DFT results

P-type transport in zinc-blende gallium phosphide (space group F-43m) was studied in PBEsol on HSE06 bands + spin-orbit coupling (remark: The power factor isn't converged with the carriers' mesh of wavevectors), where its maximum phonon energy equals 48 meV.
Within r²SCAN, YTaB4 (space group P6/mmm) is found to have a maximum phonon energy of 99 meV.